| Compound | Symmetry | System | Method | Result |
|---|---|---|---|---|
| Cs$_2$LiBi | Cmcm | neutral vacancy on the Bi sublattice, 32-atom cell | r²SCAN+rVV10 | calculated energy gap between occupied and unoccupied states 0.000 eV |
| Cd$_3$STe$_2$ | P3m1 | Ag substitutional on Cd (next to 1 S and 3 Te), 3.7% Ag | DFT (LDA) | calculated energy gap between occupied and unoccupied states 0.000 eV |
| ZnSiO3 | Ibam | V substituting for Zn, 1 in 8 | hybrid DFT (HSE06) | calculated energy gap between occupied and unoccupied states 1.504 eV; net spin magnetisation per cell 3 μ_B; largest local magnetic moment (spin contribution) 2.268 μ_B |
| tetragonal Cu2HgSnTe4 | #121 | W dopant on a Sn site (W(Sn)), sublattice concentration 1/4 | hybrid DFT (HSE06) | calculated energy gap between occupied and unoccupied states 0.000 eV |
| GeSi2O6 | C2/c | V substituting for Ge, 1 in 4 | hybrid DFT (HSE06) | calculated energy gap between occupied and unoccupied states 3.095 eV; net spin magnetisation per cell 1 μ_B; largest local magnetic moment (spin contribution) 0.947 μ_B |
| In8P3As5 | R3m | neutral P vacancy (site 1 of 3), 48-atom cell | r²SCAN+D4 | calculated energy gap between occupied and unoccupied states 0.000 eV |
| SrCo2N2 | I4/mcm | neutral B interstitial, 30-atom cell | hybrid DFT (HSE06) | calculated energy gap between occupied and unoccupied states 0.000 eV |
| B$_5$N$_3$P$_2$ | Imm2 | - | TM | calculated energy gap between occupied and unoccupied states 0.111 eV |
| Ga$_6$P$_2$AsSb$_3$ | P1 | neutral vacancy on the P sublattice (site 2 of 2), 24-atom cell | r²SCAN-L | calculated energy gap between occupied and unoccupied states 0.000 eV |
| Ga$_3$PAsSb | Pmn2$_1$ | - | vdW-DF2 | calculated energy gap between occupied and unoccupied states 0.000 eV |
| InSbTe$_2$ | R3m | - | DFT (r2SCAN) | calculated energy gap between occupied and unoccupied states 0.018 eV |
| Cd$_2$GeAs$_4$ | Pnma | Cu substitutional on Cd, 1 in 8 | rMS-RPBEl | calculated energy gap between occupied and unoccupied states 0.000 eV |